crystal, symmetry, case, method, result
tetragonal CuNiCo, I4mm, -, SCAN, average DOS within approximately ±0.2 eV of the Fermi level 0.688 states/eV per atom; Fermi velocity averaged over the Fermi surface 3.962 10⁵ m/s; spin polarization near E_F -60.78 %; maximum local spin moment 1.940 μ_B
hexagonal InAu2, P6_3/mmc, -, PBE, volume per atom 19.7 Å^3/atom
orthorhombic SnNbPb2O6, Pmm2, -, MACE-MPA-0 (machine-learned potential), volume per atom 16.1 Å^3/atom
tetragonal AuInO, P4_222, -, MACE-MPA-0 (machine-learned potential), lowest zone-centre optic mode frequency (negative when imaginary) -51.36 cm-1
monoclinic Pb2Mn3V3, Pm, lattice fixed to that of V3Mn3Sn2, PBEsol, net magnetic moment μ 0.43 μB per atom
tetragonal Pb4C3Ge, P-4m2, -, PET-OMAD-S (machine-learned potential), volume per atom 21.2 Å^3/atom
hexagonal LiNiLa, P-62m, uniaxial [0001] strain of -2.4%, PBE+SOC, average DOS within approximately ±0.2 eV of the Fermi level 0.630 states/eV per atom
tetragonal VHfO4, P-4m2, -, r²SCAN, maximum local spin moment 1.078 μ_B
hexagonal SbB3N4, P-6m2, -, LDA, volume per atom 10.6 Å^3/atom
Na2MnCoO3, P212121, -, r²SCAN, maximum local spin moment 4.330 μ_B
MgGeAs2, I-42d, on the lattice of CdGeAs2, MS2, m_e* 0.10 m_0
tetragonal NbTiSr2O6, P4/mmm, -, PBE, lowest zone-centre optic mode frequency (negative when imaginary) 83.18 cm-1
rhombohedral Ti2SrB2O7, R32, uniaxial [11-20] strain of -1.5%, PET-OMat-S (machine-learned potential), volume per atom 16.1 Å^3/atom
zinc blende gallium bismuthide, -, -, AM05, average DOS within approximately ±0.2 eV of the Fermi level 0.088 states/eV per atom
orthorhombic NbW2TiSi4, Pmm2, -, LDA, lattice constant a 2.961 Å; unit-cell edge length b 7.729 Å; length of lattice vector c 5.095 Å; calculated density 8.841 g/cm³; ⟨d_NN⟩ 2.552 Å
monoclinic Ga2MgS2Se2, C2, -, PBEsol, m_e* 0.21 m_0